Computed values

optB88-vdW//rev-vdW-DF2 run on the reaction CH2C(CH2)CH2O* → tmm* + O* on Ru(10-11), tmm: trimethylenemethane (remark: the same calculation in rev-vdW-DF2 missed its lab check) finished: activation barrier from the adsorbed reactant = 0.58 eV
RPBE//rev-vdW-DF2 run on CNH* → NH* + C* on the Si/Ti-terminated C54-TiSi2(131) surface (a < b < c) finished: activation barrier from the adsorbed reactant = 1.30 eV
r2SCAN+rVV10//rev-vdW-DF2 run on CH3CH2C(O)CCCHCHCH(ads) → CH3CH2C(O)CCCHCHC(ads) + H(ads) on the Mo(321) surface (remark: the same calculation in rev-vdW-DF2 missed its lab check) finished: activation barrier from the adsorbed reactant = 0.55 eV
r2SCAN+rVV10//rev-vdW-DF2 run on the reaction CH2OH* → CH2* + OH* on Si-terminated Mo3Si(110) (remark: the same calculation in rev-vdW-DF2 missed its lab check) finished: activation barrier from the adsorbed reactant = 0.58 eV
RPBE//rev-vdW-DF2 run on elementary step SiIN(CH3)2(ad) → N(CH3)2(ad) + SiI(ad) on TiSi(210) terminated by Si atoms (axis order b < c < a) finished: activation barrier from the adsorbed reactant = 0.80 eV
r2SCAN+rVV10//rev-vdW-DF2 run on reaction Al(Cp)* → Al* + (Cp)* on Al/Ni-terminated NiAl(110) (remark: the same calculation in rev-vdW-DF2 missed its lab check) finished: activation barrier from the adsorbed reactant = 1.89 eV, energy of the transition state relative to the gas-phase reactant = -0.98 eV
RPBE//rev-vdW-DF2 run on the reaction cyclo[C(CH2CH3)(SiCl)CHCHCHCH]* → cyclo[C(CH2CH3)(Si)CHCHCHCH]* + Cl* on Ni/Si-terminated NiSi(111) (remark: the surface itself rearranges; the barrier may be too low, as DFT didn't follow the whole path) finished: activation barrier from the adsorbed reactant = 0.66 eV
rev-vdW-DF2 run on the reaction CH3NHC* → CH2NHC* + H* on Si-terminated CoSi2(111) (remark: this method missed its lab check) finished: activation barrier from the adsorbed reactant = 1.59 eV
optB88-vdW//rev-vdW-DF2 run on the reaction Al(N(CH3)2)2I* → Al(N(CH3)2)I* + N(CH3)2* on Al-terminated γ-TiAl(110) (remark: the same calculation in rev-vdW-DF2 missed its lab check) finished: activation barrier from the adsorbed reactant = 0.78 eV, energy of the transition state relative to the gas-phase reactant = -2.17 eV
optB88-vdW//rev-vdW-DF2 run on the reaction Al(Me-amd)(CH3)2* → Al(CH3)2* + Me-amd* on Al/Rh-terminated RhAl(110), Me-amd: N,N'-dimethylacetamidinate (remark: the same calculation in rev-vdW-DF2 missed its lab check; only an estimate, as no saddle converged; the top lies below the separated reactants or products) finished: activation barrier from the adsorbed reactant = 0.15 eV, energy of the transition state relative to the gas-phase reactant = -1.57 eV
optB88-vdW//rev-vdW-DF2 run on dissociation of adsorbed AlBrI2 into AlBrI* and I* on Al-terminated Al3Ta(110) (remark: the same calculation in rev-vdW-DF2 missed its lab check) finished: activation barrier from the adsorbed reactant = 0.31 eV, energy of the transition state relative to the gas-phase reactant = -2.24 eV
rev-vdW-DF2 run on elementary step CoO(CH2CHCH2)* + * → CoO* + CH2CHCH2* on Co(0001) (remark: this method missed its lab check) finished: activation barrier from the adsorbed reactant = 0.76 eV
rev-vdW-DF2 run on elementary step *Al(N(CH3)2)(Me-amd) → *Al(Me-amd) + *N(CH3)2 over Al/Ir-terminated IrAl(110), Me-amd: N,N'-dimethylacetamidinate (remark: this method missed its lab check) finished: activation barrier from the adsorbed reactant = 0.98 eV
optB88-vdW//rev-vdW-DF2 run on the reaction SiBrCH3* → CH3* + SiBr* on Si-terminated hexagonal MoSi2(10-11) (remark: the same calculation in rev-vdW-DF2 missed its lab check) finished: activation barrier from the adsorbed reactant = 1.25 eV
RPBE//rev-vdW-DF2 run on dissociation of adsorbed SiCl2F into SiCl2* and F* on Si-terminated NbSi2(10-12) (remark: the saddle has no imaginary mode on a rigid slab) finished: activation barrier from the adsorbed reactant = 0.15 eV
rev-vdW-DF2 run on decomposition of adsorbed cyclo[CH2CH2CH2CHCH2CH2CHCH] to adsorbed 1,5-cyclooctadiene and adsorbed H on Ir(211), cod: 1,5-cyclooctadiene (remark: this method missed its lab check) finished: activation barrier from the adsorbed reactant = 0.21 eV